Computed values

| Crystal | System | Method | Remark | Result |
|---|---|---|---|---|
| cubic scandium(III) oxide | argon interstitial | r2SCAN | this charge state isn't settled | Q_Bader(Ar), q = -2 -0.05 e |
| B20 ruthenium monosilicide | argon interstitial | r2SCAN | - | Q_Bader(Ar), q = +2 -0.27 e; Q_Bader(Ar), q = +1 -0.27 e |